Relaxed structures from a DFT study of In on Sn's site in Zn2SnO4 (P4122)

They can include metastable forms and reference structures, such as a clean host or a free molecule. Learned potentials proposed many of the starting structures, and made any amorphous part.

A periodic cell (InO64Sn15Zn32, charge -1), relaxed in HSE06:
112
Lattice="6.133 6.133 -8.6148 6.133 -6.133 -8.6148 -6.133 6.133 -8.6148" pbc="T T T"
Zn 4.754 6.136 -23.699
O 4.545 3.205 -21.636
O 4.558 6.062 -21.591
Zn 6.13 4.751 -21.54
O 7.715 3.201 -21.446
O 2.935 4.557 -19.479
O 2.89 1.582 -19.378
O 6.203 1.575 -19.353
Sn 7.569 3.066 -19.384
O 6.209 4.565 -19.441
O 9.058 1.587 -19.295
O 2.934 7.716 -19.291
Zn 4.583 4.561 -18.292
O 7.712 0.079 -17.286
O 7.726 2.941 -17.328
O 1.508 2.967 -17.339
O 1.571 6.211 -17.283
O 1.582 9.051 -17.327
O 4.64 0.011 -17.153
O 10.685 0.08 -17.179
Zn 0.027 1.389 -17.23
In 3.066 1.411 -17.232
Zn 6.105 1.389 -17.235
Sn 9.198 1.449 -17.234
O 4.562 6.209 -17.183
Sn 3.068 7.571 -17.23
O 4.624 2.966 -17.125
Zn 1.549 4.563 -16.173
Zn 1.541 10.718 -16.17
Zn 7.676 4.576 -16.149
O 9.341 1.588 -15.172
O 3.197 7.715 -15.171
Zn 4.736 0.012 -15.094
O -0.072 1.575 -15.111
O 3.243 1.582 -15.086
O 6.078 1.579 -15.112
Sn -1.437 3.068 -15.078
Sn 4.689 3.06 -15.084
Zn -1.388 6.132 -15.078
Zn 4.745 6.128 -15.079
O -0.079 7.708 -15.128
Sn -1.449 9.201 -15.078
O 9.33 -1.583 -14.985
O -0.076 4.566 -15.024
O 3.197 4.557 -14.987
O 6.06 4.567 -15.014
O -0.081 10.688 -15.02
Zn 1.583 1.556 -14.01
Zn 7.691 1.556 -14.002
Zn 1.551 7.687 -14
O 4.535 -2.936 -13.022
O 4.563 -0.083 -12.965
O -1.584 3.2 -13.018
O 4.558 3.217 -13.007
O -1.573 6.058 -12.98
O 4.552 6.067 -12.977
Sn 3.065 -1.441 -12.928
Zn 6.136 -1.384 -12.927
Sn 9.196 -1.441 -12.921
O 1.571 -0.074 -12.87
O 7.713 -0.066 -12.873
Sn 3.069 4.691 -12.93
Zn 6.128 4.749 -12.923
Zn 0.001 4.75 -12.925
O 1.574 6.061 -12.873
O 7.707 -2.915 -12.842
O 1.587 3.206 -12.828
O 7.729 3.197 -12.83
Zn 4.585 1.558 -11.864
Zn -1.553 1.554 -11.849
Zn -1.584 7.688 -11.84
Zn 4.575 7.69 -11.849
O 2.929 -1.586 -10.866
O -3.188 4.534 -10.867
O 2.934 4.55 -10.865
Sn 7.575 -3.074 -10.765
O 6.204 -1.567 -10.836
Zn 1.388 0 -10.772
Zn 7.52 -0.006 -10.771
Sn 1.448 3.067 -10.771
Sn 7.578 3.07 -10.772
O 0.081 4.555 -10.83
O 6.204 4.551 -10.836
Zn 1.378 6.137 -10.766
O 6.187 -4.555 -10.738
O 0.077 1.575 -10.722
O 2.935 1.586 -10.677
O 6.209 1.574 -10.725
Zn 4.588 -1.558 -9.701
Zn -1.541 4.586 -9.681
Zn 4.59 4.594 -9.697
O 1.574 0.077 -8.666
O 1.586 2.937 -8.709
O -4.641 6.144 -8.697
O 4.558 0.076 -8.57
Zn -0.002 1.387 -8.615
Sn 3.065 1.447 -8.618
Zn 6.133 1.387 -8.62
O 4.538 -3.193 -8.521
O -1.581 2.919 -8.525
O 4.546 2.937 -8.526
Zn 1.541 4.594 -7.538
O 3.198 1.587 -6.558
O -0.076 1.574 -6.51
Sn -1.447 3.067 -6.466
O 3.202 -1.586 -6.37
O -2.945 4.533 -6.368
O -0.073 4.55 -6.399
Zn 1.547 1.558 -5.372
Sn 3.066 -1.442 -4.308
O 1.57 -0.083 -4.271
Zn 1.395 0.012 -2.142

A periodic cell (InO64Sn15Zn32, net moment 1 μB), relaxed in HSE06 with forces of up to 0.21 eV/Å left:
112
Lattice="6.133 6.133 -8.6148 6.133 -6.133 -8.6148 -6.133 6.133 -8.6148" pbc="T T T"
Zn 4.755 6.133 -23.696
O 4.54 3.204 -21.636
O 4.554 6.058 -21.594
O 7.714 3.191 -21.45
Zn 6.122 4.746 -21.541
Zn 4.58 7.68 -20.471
O 2.932 4.551 -19.479
O 2.899 1.583 -19.36
Sn 7.57 3.06 -19.393
O 6.206 4.553 -19.441
O 6.182 1.562 -19.307
O 9.054 1.585 -19.295
O 2.936 7.717 -19.292
Zn 4.58 4.565 -18.299
O 7.691 0.101 -17.281
O 7.73 2.942 -17.326
O 1.503 2.978 -17.334
O 1.564 6.212 -17.282
O 1.587 9.056 -17.331
O 10.692 0.071 -17.182
Zn 0.026 1.38 -17.233
Sn 9.215 1.444 -17.237
In 3.037 1.466 -17.225
Zn 6.183 1.504 -17.19
O 4.558 6.204 -17.176
Sn 3.061 7.565 -17.232
O 4.635 2.938 -17.121
Zn 1.535 4.577 -16.169
Zn 1.53 10.712 -16.172
O 9.344 1.582 -15.176
O 3.196 7.731 -15.176
O 3.282 1.537 -15.099
O -0.062 1.572 -15.118
O 6.08 1.581 -15.116
Sn -1.434 3.063 -15.08
Sn 4.692 3.077 -15.074
Zn -1.393 6.134 -15.08
Zn 4.751 6.142 -15.077
O -0.084 7.707 -15.13
Sn -1.453 9.201 -15.078
O 3.212 -1.554 -14.999
O 9.323 -1.586 -14.987
O 6.03 -1.53 -15.043
O 3.192 4.539 -14.986
O -0.081 4.566 -15.022
O 6.062 4.573 -15.016
O -0.081 10.687 -15.019
Zn 4.756 0.054 -14.945
Zn 1.579 1.545 -14.007
Zn 7.713 1.554 -13.991
Zn 1.544 7.679 -14.01
O 4.54 -2.924 -13.03
O -1.586 3.198 -13.021
O 4.556 3.217 -13.007
O -1.576 6.055 -12.977
O 4.549 6.071 -12.987
Sn 3.055 -1.45 -12.923
Zn 6.133 -1.408 -12.895
Sn 9.193 -1.442 -12.924
O 1.571 -0.081 -12.872
O 4.56 -0.083 -12.927
O 7.7 -0.075 -12.876
Zn 0.002 4.75 -12.938
Sn 3.064 4.697 -12.928
Zn 6.129 4.758 -12.916
O 1.57 6.063 -12.87
O 7.694 -2.913 -12.841
O 1.597 3.197 -12.836
O 7.724 3.196 -12.833
Zn -1.588 7.687 -11.851
Zn 4.576 7.688 -11.852
Zn 4.585 1.578 -11.834
O 2.925 -1.595 -10.865
O -3.191 4.53 -10.877
O 2.932 4.551 -10.866
Sn 7.574 -3.075 -10.763
O 6.202 -1.571 -10.828
Zn 1.382 -0.006 -10.769
Zn 7.519 -0.007 -10.767
Sn 1.457 3.058 -10.779
Sn 7.576 3.065 -10.775
O 0.087 4.548 -10.844
O 6.209 4.555 -10.834
Zn 1.377 6.132 -10.761
O 6.189 -4.558 -10.735
O 0.076 1.575 -10.724
O 2.934 1.582 -10.675
O 6.211 1.571 -10.721
Zn -1.542 4.451 -9.782
Zn 4.584 -1.555 -9.693
Zn 4.591 4.583 -9.699
O 1.569 0.078 -8.669
O 1.583 2.941 -8.716
O -4.603 6.153 -8.691
O 4.551 0.076 -8.569
Zn -0.002 1.382 -8.619
Sn 3.062 1.447 -8.613
Zn 6.126 1.39 -8.618
O -1.47 6.108 -8.637
O 4.543 -3.2 -8.523
O -1.584 2.918 -8.532
O 4.545 2.933 -8.525
Zn 1.552 -1.541 -7.53
Zn 1.542 4.599 -7.547
O 3.193 1.587 -6.556
O -0.078 1.598 -6.515
Sn -1.455 3.08 -6.474
O 3.203 -1.589 -6.376
Zn 1.548 1.558 -5.374
Sn 3.063 -1.445 -4.322
O 1.571 -0.08 -4.269
Zn 1.4 0.011 -2.143

A periodic cell (InO64Sn15Zn32, charge +1), relaxed in DD-RSH-CAM with forces of up to 0.16 eV/Å left:
112
Lattice="6.133 6.133 -8.6148 6.133 -6.133 -8.6148 -6.133 6.133 -8.6148" pbc="T T T"
Zn 4.774 6.143 -23.722
O 4.547 3.213 -21.656
O 4.568 6.048 -21.62
Zn 6.141 4.743 -21.545
O 7.722 3.189 -21.417
Zn 4.583 7.667 -20.475
O 2.938 4.543 -19.508
Sn 7.574 3.066 -19.383
O 6.234 4.565 -19.448
O 2.889 1.618 -19.334
O 6.179 1.593 -19.258
O 9.052 1.595 -19.269
O 2.933 7.713 -19.287
Zn 4.612 4.625 -18.33
O 1.447 3.013 -17.376
O 7.658 0.143 -17.253
O 7.755 2.971 -17.325
O 1.571 6.21 -17.293
O 1.593 9.006 -17.349
O 10.738 0.143 -17.209
Sn 9.198 1.449 -17.231
Zn 6.236 1.635 -17.157
In 3.065 1.724 -17.23
O 4.56 6.21 -17.169
Sn 3.065 7.545 -17.231
O 4.683 3.013 -17.086
Zn 1.518 4.626 -16.132
Zn 1.604 10.502 -16.044
O -0.05 1.594 -15.204
O 9.345 1.595 -15.193
O 3.197 7.713 -15.175
O 5.974 -1.528 -15.076
O 6.005 1.542 -15.149
O 3.239 1.618 -15.127
Sn -1.444 3.066 -15.078
Zn 4.736 6.13 -15.065
Zn -1.394 6.154 -15.075
O -0.084 7.729 -15.126
Sn -1.451 9.209 -15.088
O -0.071 10.686 -15.052
O 9.342 -1.573 -14.996
Zn 4.601 0.021 -15.01
Sn 4.692 3.088 -15.017
O 3.192 4.543 -14.954
O -0.104 4.566 -15.014
O 6.057 4.563 -14.99
O 3.2 -1.649 -14.89
Zn 7.68 1.537 -14.01
Zn 1.564 1.552 -13.988
Zn 1.546 7.667 -13.987
O 4.562 -2.946 -13
Zn 6.132 -1.37 -12.957
O -1.591 3.189 -13.045
O 4.546 3.226 -12.981
O -1.595 6.034 -12.973
O 4.546 6.043 -12.953
O 7.716 -2.907 -12.866
Sn 3.078 -1.474 -12.873
Sn 9.21 -1.439 -12.945
O 1.592 -0.099 -12.875
O 4.54 -0.089 -12.947
O 7.717 -0.089 -12.895
Zn -0.011 4.743 -12.917
Sn 3.053 4.694 -12.903
Zn 6.131 4.763 -12.89
O 1.583 3.213 -12.805
O 7.701 3.188 -12.847
O 1.562 6.049 -12.841
Zn -1.568 7.685 -11.858
Zn 4.573 1.554 -11.83
Zn 4.584 7.67 -11.837
O -3.202 4.485 -10.957
O 6.205 -1.57 -10.857
O 2.92 4.559 -10.852
Sn 7.571 -3.044 -10.83
O 2.92 -1.595 -10.849
Zn 1.391 0.021 -10.772
Zn 7.527 -0.003 -10.783
Sn 1.447 3.075 -10.758
Sn 7.579 3.052 -10.792
O 0.068 4.553 -10.795
O 6.288 4.605 -10.771
O 6.258 -4.591 -10.698
O 0.08 1.595 -10.721
O 2.922 1.602 -10.662
O 6.22 1.578 -10.729
Zn 1.356 6.144 -10.741
Zn -1.606 4.37 -9.802
Zn 4.584 -1.501 -9.703
Zn 4.607 4.604 -9.697
Zn 6.027 -4.499 -8.69
O 1.579 0.113 -8.664
O 1.588 2.95 -8.713
O 4.55 0.114 -8.568
Zn -0.002 1.4 -8.611
Zn 6.132 1.4 -8.621
Sn 3.064 1.474 -8.617
O -3.808 5.826 -8.64
O -2.326 5.826 -8.591
O 4.508 -3.162 -8.522
O -1.596 2.873 -8.498
O 4.542 2.949 -8.519
Zn 1.546 -1.501 -7.529
Zn 1.522 4.604 -7.535
O 3.209 1.603 -6.571
O -0.089 1.578 -6.503
O 3.21 -1.595 -6.383
Sn -1.448 3.051 -6.441
Zn 1.558 1.554 -5.403
Sn 3.053 -1.474 -4.359
O 1.59 -0.09 -4.286
Zn 1.528 0.02 -2.223

A periodic cell (InO64Sn15Zn32, charge -1), relaxed in DD-RSH-CAM with forces of up to 0.18 eV/Å left:
112
Lattice="6.133 6.133 -8.6148 6.133 -6.133 -8.6148 -6.133 6.133 -8.6148" pbc="T T T"
Zn 4.743 6.137 -23.698
O 4.537 3.206 -21.649
O 4.552 6.044 -21.589
Zn 6.131 4.739 -21.539
O 7.723 3.202 -21.435
O 2.934 4.547 -19.493
O 2.894 1.589 -19.363
O 6.221 1.582 -19.353
Sn 7.578 3.069 -19.388
O 6.225 4.56 -19.44
O 9.056 1.596 -19.281
O 2.937 7.723 -19.283
Zn 4.589 4.565 -18.291
O 1.52 2.963 -17.35
O 7.718 0.1 -17.285
O 7.735 2.937 -17.344
O 1.577 6.224 -17.28
O 1.589 9.051 -17.338
O 4.627 0.034 -17.154
O 10.68 0.098 -17.181
Zn 0.028 1.401 -17.23
In 3.066 1.421 -17.233
Zn 6.103 1.401 -17.234
Sn 9.201 1.459 -17.23
O 4.553 6.227 -17.184
Sn 3.063 7.58 -17.236
O 4.612 2.964 -17.115
Zn 1.541 4.564 -16.173
Zn 7.669 4.578 -16.151
Zn 1.533 10.726 -16.173
O 9.34 1.595 -15.18
O 3.198 7.724 -15.186
Zn 4.725 0.014 -15.093
O -0.088 1.582 -15.112
O 3.237 1.588 -15.103
O 6.062 1.584 -15.11
Sn -1.446 3.065 -15.08
Sn 4.679 3.056 -15.089
Zn -1.4 6.133 -15.078
Zn 4.733 6.126 -15.079
O -0.097 7.716 -15.127
Sn -1.459 9.203 -15.077
O 3.186 -1.605 -14.973
O 9.328 -1.59 -14.976
O 3.197 4.547 -14.972
O -0.096 4.559 -15.024
O 6.042 4.557 -15.013
O -0.098 10.682 -15.021
Zn 1.577 1.551 -14.009
Zn 7.685 1.551 -13.999
Zn 1.546 7.683 -14.001
O 4.527 -2.937 -13.032
O 4.553 -0.1 -12.963
O -1.591 3.202 -13.032
O 4.55 3.221 -13.025
O -1.58 6.04 -12.978
O 4.543 6.047 -12.975
Sn 3.065 -1.453 -12.928
Sn 9.2 -1.451 -12.923
Zn 6.134 -1.394 -12.927
O 1.58 -0.093 -12.872
O 7.721 -0.086 -12.874
Zn 0.002 4.739 -12.924
Sn 3.064 4.681 -12.926
Zn 6.13 4.739 -12.922
O 1.58 6.045 -12.876
O 7.715 -2.912 -12.826
O 1.595 3.206 -12.817
O 7.738 3.197 -12.815
Zn -1.544 1.55 -11.851
Zn 4.592 1.556 -11.867
Zn -1.578 7.685 -11.842
Zn 4.578 7.683 -11.849
O 2.932 -1.593 -10.876
O -3.189 4.527 -10.878
O 2.937 4.544 -10.874
Sn 7.586 -3.076 -10.763
O 6.223 -1.575 -10.837
Zn 1.399 -0.001 -10.773
Zn 7.532 -0.006 -10.77
Sn 1.457 3.072 -10.776
Sn 7.59 3.066 -10.769
O 0.095 4.55 -10.827
O 6.224 4.545 -10.834
Zn 1.388 6.136 -10.767
O 6.203 -4.548 -10.74
O 0.097 1.583 -10.722
O 2.935 1.596 -10.666
O 6.226 1.58 -10.727
Zn 4.596 -1.554 -9.7
Zn -1.536 4.591 -9.676
Zn 4.599 4.598 -9.693
O 1.581 0.093 -8.663
O 1.594 2.934 -8.726
O -4.628 6.168 -8.696
O 4.551 0.094 -8.572
Zn -0.003 1.397 -8.615
Zn 6.135 1.397 -8.62
Sn 3.067 1.454 -8.617
O 4.531 -3.195 -8.509
O -1.592 2.916 -8.508
O 4.538 2.933 -8.511
Zn 1.535 4.599 -7.543
O 3.196 1.595 -6.568
O -0.096 1.581 -6.508
Sn -1.457 3.071 -6.461
O 3.201 -1.594 -6.359
O -0.089 4.547 -6.401
Zn 1.539 1.556 -5.369
Sn 3.067 -1.452 -4.308
O 1.578 -0.099 -4.272
Zn 1.406 0.014 -2.141

A periodic cell (InO64Sn15Zn32, net moment 1 μB), relaxed in DD-RSH-CAM with forces of up to 0.10 eV/Å left:
112
Lattice="6.133 6.133 -8.6148 6.133 -6.133 -8.6148 -6.133 6.133 -8.6148" pbc="T T T"
Zn 4.747 6.132 -23.697
O 4.534 3.203 -21.645
O 4.549 6.037 -21.594
Zn 6.125 4.732 -21.54
O 7.721 3.192 -21.44
Zn 4.587 7.668 -20.477
O 2.93 4.542 -19.491
Sn 7.576 3.06 -19.392
O 6.221 4.548 -19.437
O 2.897 1.594 -19.344
O 6.204 1.574 -19.308
O 9.053 1.592 -19.288
O 2.939 7.726 -19.282
Zn 4.585 4.57 -18.299
O 7.705 0.122 -17.276
O 7.742 2.946 -17.335
O 1.503 2.989 -17.345
O 1.568 6.229 -17.28
O 1.598 9.061 -17.342
O 10.686 0.087 -17.184
Zn 0.016 1.392 -17.24
In 3.019 1.485 -17.213
Zn 6.203 1.527 -17.175
Sn 9.217 1.453 -17.241
O 4.55 6.22 -17.176
Sn 3.057 7.572 -17.233
O 4.628 2.935 -17.107
Zn 1.525 4.588 -16.167
Zn 1.53 10.725 -16.169
O 9.346 1.591 -15.188
O 3.196 7.748 -15.19
O 6.005 -1.522 -15.052
O 3.286 1.545 -15.102
O -0.078 1.578 -15.118
O 6.06 1.582 -15.114
Sn -1.44 3.062 -15.081
Sn 4.683 3.082 -15.074
Zn -1.404 6.135 -15.078
Zn 4.741 6.151 -15.074
O -0.1 7.714 -15.128
Sn -1.462 9.201 -15.077
O 9.324 -1.592 -14.976
O 3.22 -1.546 -14.977
O 3.194 4.537 -14.977
O -0.098 4.561 -15.021
O 6.045 4.568 -15.02
O -0.096 10.679 -15.02
Zn 4.755 0.081 -14.864
Zn 1.572 1.537 -14.003
Zn 7.714 1.546 -13.991
Zn 1.541 7.675 -14.01
O 4.532 -2.923 -13.042
O -1.597 3.197 -13.032
O 4.549 3.216 -13.02
O -1.585 6.036 -12.974
O 4.544 6.051 -12.986
Sn 3.055 -1.463 -12.911
Sn 9.194 -1.453 -12.924
Zn 6.137 -1.424 -12.893
O 1.579 -0.1 -12.868
O 4.555 -0.105 -12.879
O 7.708 -0.091 -12.876
Zn 0.004 4.74 -12.943
Sn 3.064 4.69 -12.925
Zn 6.129 4.745 -12.916
O 1.577 6.047 -12.873
O 7.706 -2.916 -12.831
O 1.612 3.194 -12.828
O 7.727 3.191 -12.827
Zn 4.581 7.683 -11.856
Zn 4.587 1.574 -11.818
Zn -1.582 7.681 -11.845
O 2.921 -1.605 -10.869
O -3.197 4.513 -10.901
O 0.109 4.533 -10.858
O 2.934 4.542 -10.875
Sn 7.578 -3.074 -10.767
O 6.22 -1.578 -10.825
Zn 1.392 -0.009 -10.765
Zn 7.527 -0.009 -10.766
Sn 1.47 3.056 -10.784
Sn 7.582 3.061 -10.778
O 6.226 4.548 -10.833
Zn 1.384 6.133 -10.758
O 6.205 -4.554 -10.74
O 0.092 1.582 -10.725
O 2.933 1.589 -10.659
O 6.227 1.577 -10.716
Zn -1.539 4.378 -9.842
Zn 4.589 -1.548 -9.693
Zn 4.598 4.59 -9.697
O -1.485 6.107 -8.763
O 1.574 0.098 -8.664
O 1.591 2.943 -8.727
O -4.607 6.173 -8.687
O 4.546 0.094 -8.568
Zn -0.003 1.394 -8.617
Zn 6.127 1.403 -8.616
Sn 3.062 1.457 -8.608
O 4.537 -3.202 -8.512
O -1.592 2.91 -8.526
O 4.538 2.933 -8.513
Zn 1.547 -1.533 -7.532
Zn 1.536 4.609 -7.546
O 3.195 1.594 -6.565
O -0.096 1.61 -6.515
Sn -1.46 3.092 -6.476
O 3.204 -1.598 -6.37
Zn 1.54 1.552 -5.375
Sn 3.056 -1.455 -4.33
O 1.574 -0.097 -4.272
Zn 1.412 0.011 -2.14
